subsurface interstitial O under the Si/Ti-terminated Ti5Si3(0001) surface, 2.1 O atoms/nm², most stable site up to 2.15 Å deep | rev-vdW-DF2 | vertical offset of O above the highest atoms of the clean substrate -1.36 Å | shortest O–Ti distance 2.10 Å | net charge on oxygen (Bader partitioning) -1.40 e